Simulation summary

According to vdW-DF3-opt1, orthorhombic PtPdAg$_{4}$ (Pmmm) has an enthalpy of formation of 0.0 eV/atom.
At the PBEsol level, tetragonal SrZn$_{2}$SnSi (I4mm) shows an enthalpy of formation of -0.3 eV/atom.
According to r2SCAN, orthorhombic indium niobate (InNbO$_{4}$) (P2$_{1}$2$_{1}$2) has an enthalpy of formation of -2.4 eV/atom.
According to HSE06, rhombohedral Sc$_{2}$SbSe (R$\bar{3}$m) has an enthalpy of formation of -1.4 eV/atom.